Simulation summary

r2SCAN with HSE06 band edges gives a Pd dopant on a Si site (Pd_{Si}) in zirconium orthosilicate (ZrSiO4) (No. 141) a lowest charge state that is stable of -4 e.